{"compound": "TiNiCuSi2", "space_group": "I-4m2", "method": "SG4", "cell volume per atom [Å³/atom]": 13}
{"compound": "CuAlC4N4", "space_group": "P-43m", "method": "DFT (r2SCAN)", "density [g cm⁻³]": 1.641, "mean NN distance [Å]": 1.313, "lattice constant a [Å]": 5.817, "average distance from the Al site to its 4 nearest neighbors [Å]": 1.959}
{"compound": "Zn5In2S8", "space_group": "I-4m2", "method": "PBEsol+D3", "hole eff. mass (directional harmonic avg.) [m₀]": 0.512}
{"compound": "CaMgHgF6", "space_group": "Imm2", "method": "DFT (PBEsol)", "calculated smallest direct gap [eV]": 2.955}
{"compound": "SiBiS3", "space_group": "P-31m", "method": "PET-OMAD-S+D3(BJ) (machine-learned potential)", "remark": "without LO-TO splitting", "highest phonon wavenumber at q = 0 (without LO–TO splitting) [cm⁻¹]": 587}
{"compound": "BaPtSn3", "space_group": "I4mm", "method": "hybrid DFT (HSE06)", "cell volume per atom [Å³/atom]": 27}
{"compound": "Ga5P2As2Sb", "space_group": "I-4m2", "method": "GFN1-xTB (tight binding)", "cell volume per atom [Å³/atom]": 24}
{"compound": "BaMgH2O2At2", "space_group": "Cm", "method": "rMGGAC", "hole eff. mass (directional harmonic avg.) [m₀]": 1.004}